* CdSnSbAs [R3m, No. 160]: r2SCAN+rVV10 As 4p partial density of states at the Fermi level per eV per As atom 0.045